At the r²SCAN+rVV10 level, the reaction Mo(CO)6 → Mo(CO)5* + CO at a full inhibitor layer of iodoethane (bound by EtI + H* → C2H5* + HI; 4.5 per nm²), less one molecule per cell, on non-crystalline Al2O3 with 7.2 surface OH groups per square nanometer (supercell area of 1.11 nm²) (remark: an unconfirmed saddle; one patch of a glass that a learned potential made; the slab has a lower form) shows a reacting Mo-O distance at the transition state of 2.92 Å and a reacting Mo-C distance at the transition state of 2.95 Å. At the r²SCAN+rVV10 level, the reaction [C5H7O2]* + Mo(cht)(CO)3 → [C5H7O2]Mo(cht)(CO)2* + CO (Mo(cht)(CO)3 = tricarbonyl(cycloheptatriene)molybdenum) at a full inhibitor layer of acetylacetone (enol) (bound by Hacac + NH2* → C5H7O2* + NH3; 3.4 per nm²) on amorphous Si3N4 surface with 4.3 NH2 nm⁻² and 4.3 NH nm⁻² (supercell area of 1.16 nm²) (remark: an unconfirmed saddle; one patch of a glass that a learned potential made; the slab has a lower form) shows a reacting Mo-O distance at the transition state of 2.29 Å and a reacting Mo-C distance at the transition state of 2.45 Å.